{"formula": "Si2H6* dissociating to SiH3SiH2* + H* on Ni/Si-terminated NiSi(111) at 1.3 iPr-amd/nm²", "case": "1.54 nm² cell, iPr-amd: N,N'-diisopropylacetamidinate", "xc": "RPBE//rev-vdW-DF2", "remark": "an adsorbed state may be short-lived; the layer rearranges into a higher form than its reference, and a lower one may exist; the barrier may be far too high, as the top wasn't joined to the reactant; no saddle, as the path falls straight to the products; the reactant is unbound in this method, so this means little", "forward barrier on the proposed reaction coordinate, measured from the adsorbed reactant [eV]": 0.81}
{"formula": "H loss from SiH2Cl2* to give SiHCl2* and H* on the Si-terminated (10-12) facet of TaSi2 already carrying 7.9 Br adatoms per nm²", "case": "1.53 nm² cell", "xc": "r2SCAN+rVV10//rev-vdW-DF2", "remark": "the same calculation in rev-vdW-DF2 missed its lab check on clean surfaces' barriers; the surface itself rearranges; an adsorbed state may be short-lived; it may split as it lands; the layer has a lower arrangement that the search missed; the layer rearranges into a higher form than its reference, and a lower one may exist; may include a further rebuilding of the surface; the barrier may be far too high, as the top wasn't joined to the reactant; no saddle, as the path falls straight to the products", "forward barrier on the proposed reaction coordinate, measured from the adsorbed reactant [eV]": 1.60}
{"formula": "Cp ligand loss from Al(CH3CH(CH2)CH3)2(Cp)* to give Al(CH3CH(CH2)CH3)2* and adsorbed Cp on the Al/Rh-terminated (110) surface of RhAl", "xc": "r2SCAN+rVV10//rev-vdW-DF2", "remark": "the same calculation in rev-vdW-DF2 missed its lab check; an adsorbate's ring lies on the surface, and has nearly left its metal; no saddle was found on the path", "forward barrier on the proposed reaction coordinate, measured from the adsorbed reactant [eV]": 0.00}
{"formula": "reaction Rh(acac)(cod)* → Rh(cod)* + acac* on Rh(211) precovered with 5.6 Al per nm²", "case": "1.78 nm² cell, acac: acetylacetonate, cod: 1,5-cyclooctadiene", "xc": "RPBE//rev-vdW-DF2", "remark": "it may split as it lands; no saddle was found on the path", "forward barrier on the proposed reaction coordinate, measured from the adsorbed reactant [eV]": 0.00}
{"formula": "elementary step *SiH3Cl → *SiH2Cl + *H on Si-terminated C54-TiSi2(111) in the presence of 3.7 preadsorbed N(CH3)2 per nm²", "case": "1.36 nm² cell", "xc": "rev-vdW-DF2", "remark": "this method missed its lab check on clean surfaces' barriers; an adsorbed state may be short-lived; it may split as it lands; no saddle, as the path falls straight to the products", "forward barrier on the proposed reaction coordinate, measured from the adsorbed reactant [eV]": 0.10}
{"formula": "reaction Co(CH3CH(CH3)NC(CH2)NCH(CH3)CH3)(iPr-amd)* → Co(iPr-amd)* + CH3CH(CH3)NC(CH2)NCH(CH3)CH3* on Co/Si-terminated CoSi2(110)", "case": "iPr-amd: N,N'-diisopropylacetamidinate", "xc": "RPBE//rev-vdW-DF2", "remark": "no saddle was found on the path", "forward barrier on the proposed reaction coordinate, measured from the adsorbed reactant [eV]": 0.45}
{"formula": "reaction IrF* → Ir* + F* on Al/Ir-terminated IrAl(110) precovered with 15.6 Al per nm²", "case": "1.02 nm² cell", "xc": "RPBE//rev-vdW-DF2", "remark": "no saddle, as the path falls straight to the products", "forward barrier on the proposed reaction coordinate, measured from the adsorbed reactant [eV]": 0.43}
{"formula": "the reaction Al(acac)I2* → Al(acac)I* + I* on Al-terminated Ni2Al3(10-11)", "case": "acac: acetylacetonate", "xc": "r2SCAN+rVV10//rev-vdW-DF2", "remark": "the same calculation in rev-vdW-DF2 missed its lab check; no saddle, as the path falls straight to the products", "forward barrier on the proposed reaction coordinate, measured from the adsorbed reactant [eV]": 0.04, "apparent barrier along the proposed path, referenced to the gas-phase reactant [eV]": -3.06}